Calculated properties

Compound & Case & Theory & Remark & ²H QCC (C_Q) [MHz] & Electric field gradient asymmetry parameter \\
\hline
melt-quenched amorphous InGaZnO$_4$ (quench rate 270 K/ps) & H atom (of a hydroxyl; nearest O at 0.976 and 1.85 Å; its O has In at 2.31 Å (which has 4 O), In at 2.40 Å (6 O), In at 2.46 Å (7 O), In at 2.57 Å (6 O)) at interstitial H (charge -1; as a hydroxyl; nearest metals Zn at 2.3 Å, In at 2.5 Å, In at 2.6 Å, In at 2.7 Å and In at 2.9 Å) & LAK on r2SCAN geometries & such values missed their lab check, which had only other elements; a learned potential made the glass; metals trap two of the electrons, and in HSE06 such forms are almost never as stable as charge +1 & 0.262 & 0.02 \\